## triclinic CoAu2(CN)8·8H2O (P-1)
HSE06 hybrid DFT results
computed minimum direct band gap: 4.04 eV
computed Eg^SOC: 4.03 eV

## orthorhombic Na2SnGeO4 (Pmn21)
HSE06 hybrid DFT results
computed minimum direct band gap: 3.90 eV
computed Eg^SOC: 3.80 eV
computed lowest direct energy gap with spin–orbit effects: 3.87 eV

## orthorhombic YMnS3 (Pnma)
HSE06 hybrid DFT results
computed minimum direct band gap: 0.44 eV

## Cu2S (Imm2)
HSE06 hybrid DFT results
computed minimum direct band gap: 0.39 eV
computed Eg^SOC: 0.39 eV
computed lowest direct energy gap with spin–orbit effects: 0.39 eV
lab value: Cu2S (chalcocite, orthorhombic): band gap 1.2 eV (direct); Cu2S (γ): smallest direct gap 1.83 eV (film, 300 K, transmission and reflection)

## orthorhombic TiSi2O6 (Pbca)
HSE06 hybrid DFT results
computed minimum direct band gap: 5.23 eV
computed Eg^SOC: 5.18 eV

## C10H14Cl6N4Sn (P-1)
HSE06 hybrid DFT results
computed minimum direct band gap: 3.52 eV
computed Eg^SOC: 3.49 eV
computed lowest direct energy gap with spin–orbit effects: 3.53 eV

## monoclinic RhH2F6 (C2/c)
HSE06 hybrid DFT results
computed minimum direct band gap: 2.50 eV

## trigonal Pu3Br7Cl (P3m1)
HSE06 hybrid DFT results
computed minimum direct band gap: 0.19 eV